Calculated properties

With r2SCAN+rVV10, we obtain for the band of the O-H stretch of OH bonded to Hf and Si (one mode per cell) at the reacting site after the step O-HfCl3* + H2O → O-HfCl2(OH)* + HCl (earlier: HfCl4 binds at O-H and loses Cl as HCl) on α-cristobalite SiO2(101) surface with 4.9 single silanol groups per nm² (in-plane cell area of 1.6 nm²) (remark: the product may have lower forms) an avg. bond length (stretching bonds) of 0.969 Å and a Cartesian harmonic force constant k coupling the two atoms along their bond of 46.4 eV/Å².